{"formula": "tetragonal sodium tetrathiotantalate (Na3TaS4)", "sg": "I-42m", "case": "vanadium-for-Ta substitution, sublattice concentration 1/5", "xc": "r²SCAN+rVV10", "remark": "doubtful: it includes the strain energy of another functional's geometry", "substitutional energy [eV]": 0.97}
{"formula": "τ-Co20Al3B6", "case": "Br-for-B substitution, sublattice concentration 1/6", "xc": "HSE06", "remark": "doubtful: it includes the strain energy of another functional's geometry", "substitutional energy [eV]": 3.68}
{"formula": "monoclinic In2GaAl3Sb6", "sg": "Pm", "case": "Si-for-Sb substitution (site 4 of 6), sublattice concentration 1/24", "xc": "r2SCAN", "remark": "doubtful", "substitutional energy [eV]": 1.14}
{"formula": "rhombohedral Sc3Pd2", "sg": "R-3", "case": "W-for-Sc substitution (10-fold site), sublattice concentration 1/18", "xc": "PET-OMat-S (machine-learned potential)", "substitutional energy [eV]": 2.54}
{"formula": "L12 TaCo3", "case": "Na-for-Co substitution, sublattice concentration 1/24", "xc": "r2SCAN", "remark": "doubtful: it includes the strain energy of another functional's geometry", "substitutional energy [eV]": 3.12}
{"formula": "Ca3LaTi4O12", "sg": "Pm", "case": "F substituting for O (site 4 of 8), 1 in 24", "xc": "N12", "remark": "doubtful: it includes the strain energy of another functional's geometry", "substitutional energy [eV]": 0.01}
{"formula": "orthorhombic Sr2AgGa", "sg": "Amm2", "case": "K-for-Sr substitution (next to 4 Ag and 3 Ga), sublattice concentration 1/12", "xc": "PBEsol", "substitutional energy [eV]": 0.93}
{"formula": "chalcopyrite AgInS2", "sg": "I-42d", "case": "Ge substituting for In, 1 in 8", "xc": "PBEsol", "substitutional energy [eV]": 1.30}
{"formula": "stannite Cu2ZnSiTe4", "sg": "I-42m", "case": "As-for-Si substitution, sublattice concentration 1/4", "xc": "r2SCAN", "substitutional energy [eV]": 0.85}
{"formula": "Ta2Co", "sg": "I4/mcm", "case": "W substituting for Ta, 1 in 16", "xc": "HSE06", "substitutional energy [eV]": 0.48}
{"formula": "tetragonal MgPt2Ga", "sg": "I4/mmm", "case": "Cd-for-Mg substitution, sublattice concentration 1/8", "xc": "r2SCAN", "substitutional energy [eV]": 1.47}
{"formula": "tetragonal Sc4BBi2", "sg": "I4/mmm", "case": "Sn-for-Bi substitution, sublattice concentration 1/10", "xc": "PBEsol", "substitutional energy [eV]": -0.09}
{"formula": "BeZn3Te4", "sg": "P-4m2", "case": "Br substituting for Te (next to 2 Be and 2 Zn), 1 in 16", "xc": "PET-OMAD-S (machine-learned potential)", "substitutional energy [eV]": 0.17}
{"formula": "trigonal ordered Mg0.5Zn1.5Y", "sg": "P-3m1", "case": "Ti-for-Y substitution (site 3 of 3), sublattice concentration 1/12", "xc": "SevenNet-0 (machine-learned potential)", "substitutional energy [eV]": 0.94}
{"formula": "rhombohedral SnSb2Te4", "sg": "R-3m", "case": "Ag-for-Sn substitution, sublattice concentration 1/4", "xc": "TPSS", "remark": "doubtful: it includes the strain energy of another functional's geometry", "substitutional energy [eV]": 0.77}
{"formula": "trigonal niobium(II) sulfide (NbS)", "sg": "P3m1", "case": "Mo-for-Nb substitution, sublattice concentration 1/18", "xc": "r²SCAN+SOC", "remark": "doubtful: it includes the strain energy of another functional's geometry", "substitutional energy [eV]": 1.47}